Formula; Space group; Case; Functional; Remark; Formation enthalpy [eV]
Ba5Al6; No. 187; neutral Al-on-Ba antisite (Al_Ba) (14-fold site), 33-atom cell, Al-rich; GGA-PBEsol; -; 1.15
AuSbS2; No. 2; neutral S vacancy (V_S) (2-fold site), 32-atom cell, from the pure elements; GGA-PBEsol; -; 1.07
TiV2Ir; F-43m; neutral Ir vacancy, 32-atom cell, from the pure elements; vdW-DF2; doubtful: it includes the strain energy of another functional's geometry; 3.94
Zr2Ti5NiSi8; Pm; neutral O interstitial, 32-atom cell, from the pure elements; GGA-PBEsol; -; -2.32
Fe8Pt; I4/mmm; neutral Pt-on-Fe antisite (next to 12 Fe and 2 Pt), 27-atom cell, Fe-rich; r²SCAN; -; 0.91
Sc3RhZn8; No. 8; neutral Sc vacancy (V_Sc) (next to 1 Rh, 3 Sc and 12 Zn), 36-atom cell, from the pure elements; r²SCAN; -; 2.18
TaNi14Ga; No. 123; neutral Ni vacancy (V_Ni) (site 1 of 5), 32-atom cell, from the pure elements; PET-OMat-S (machine-learned potential); -; 1.50
Ca2Au3Ga4Al; No. 115; neutral Ca vacancy (V_Ca), 30-atom cell, from the pure elements; r²SCAN+rVV10; doubtful: it includes the strain energy of another functional's geometry; 3.59
PtAu2Cu3; No. 12; neutral Pt-on-Au antisite (Pt_Au) (site 2 of 3), 36-atom cell, from the pure elements; r²SCAN+SOC; doubtful: it includes the strain energy of another functional's geometry; -0.18
Ti4CoCu3; No. 107; neutral Ti vacancy (V_Ti) (site 2 of 3), 32-atom cell, from the pure elements; r²SCAN; -; 2.53
LaRh2B2N; I4/mmm; neutral La vacancy, 30-atom cell, from the pure elements; GGA-PBEsol; -; 4.83
Y4SnC2Bi; No. 187; neutral Y vacancy (V_Y) (site 2 of 2), 32-atom cell, from the pure elements; r²SCAN; doubtful; 5.17
CdSn2Te3; I4/mmm; neutral Te-on-Sn antisite, 30-atom cell, from the pure elements; GGA-PBEsol; -; 0.97
Sr2Ag4Zn3In; No. 115; neutral Zn vacancy (V_Zn) (4-fold site), 30-atom cell, from the pure elements; r²SCAN+SOC; doubtful: it includes the strain energy of another functional's geometry; 0.70
AgCu3; No. 123; neutral Cu vacancy (V_Cu) (next to 12 Cu), 32-atom cell, Cu-rich; GGA-PBEsol; -; 1.18
Ti3MoAl2; No. 164; neutral Mo-on-Al antisite (Mo_Al), 54-atom cell, from the pure elements; r²SCAN+SOC; -; 0.49
Cd3ZnS4; No. 38; neutral Cd vacancy (V_Cd) (site 1 of 2), 32-atom cell, from the pure elements; r²SCAN+D3(BJ); -; 4.44
Cd6HgSe7; No. 160; neutral Cd vacancy (V_Cd) (site 1 of 6), 42-atom cell, from the pure elements; r²SCAN+SOC; doubtful: it includes the strain energy of another functional's geometry; 3.59
ZrNbRu2; P4/mmm; neutral Ru-on-Zr antisite, 32-atom cell, from the pure elements; PET-OMAD-S (machine-learned potential); -; 1.17
Pd8In2Bi; No. 123; neutral In vacancy (V_In), 33-atom cell, from the pure elements; GGA-PBEsol; -; 3.76
Zn7SSe6; No. 44; neutral S-on-Se antisite (S_Se) (site 2 of 3), 28-atom cell, from the pure elements; GGA-PBEsol; -; -0.27
PtSbS; No. 198; neutral S-on-Pt antisite (S_Pt), 24-atom cell, from the pure elements; r²SCAN; -; 2.12
Ca3RhZn3; No. 2; neutral Zn vacancy (V_Zn) (7-fold site), 28-atom cell, from the pure elements; SG4; doubtful: it includes the strain energy of another functional's geometry; 0.55
CsSiTe3; No. 9; neutral Cs vacancy (V_Cs) (17-fold site), 40-atom cell, from the pure elements; PET-OMat-S (machine-learned potential); -; 2.44